DFT results

| Formula | Space group | Case | Theory | Remark | Surface energy σ [J m-2] |
|---|---|---|---|---|---|
| ordered Mg0.5Zn0.5S0.5Se0.5(11-20) slab | R3m | thickness t = 6.0 Å | PET-OMAD-S+D3(BJ) (machine-learned potential) | - | 0.69 |
| ordered Hf0.5Zr0.5O2(010) slab | Pc | thickness t = 5.3 Å | GGA-PBE | - | 1.02 |
| ZrTiNbN3 | P3m1 | (11-20) surface, 4.6 Å film | GGA-PBEsol | - | 2.79 |
| KLaC2O6 | Cm | (010) surface, 5.2 Å film | GGA-PBEsol | - | 0.33 |
| TiTaSi2(11-20) slab | P-6m2 | thickness t = 8.7 Å | GGA-PBE | doubtful: it includes the strain energy of another functional's geometry | 1.99 |
| Fe2P-type Pt2Ge(10-10) slab | P-62m | thickness t = 11.9 Å | SevenNet-l3i5 (machine-learned potential) | - | 0.98 |
| ordered Ta0.5Nb0.5Ru(110) slab | P4/mmm | thickness t = 6.4 Å | GGA-PBEsol | - | 2.65 |
| HfZr2S6(11-20) slab | P-3m1 | thickness t = 4.7 Å | PET-MAD-S 1.6 (machine-learned potential) | - | -0.04 |